{"formula": "gas-phase reaction Ga(CH3)3 + CH3CH2OH → Ga(CH3CH2O)(CH3)2 + CH4", "xc": "ωB97X-D3(BJ)", "r(Ga–C) of the reacting bond in the first reactant [Å]": 1.97, "Mayer bond order (MBO) of the reactive Ga–C bond in the first reactant": 1.03, "first reactant's Hirshfeld charge on gallium [e]": 0.52, "bond distance d(H–O) (reactant 2, reacting bond) [Å]": 0.96, "MBO(H–O) for the reacting bond in the second reactant": 0.98}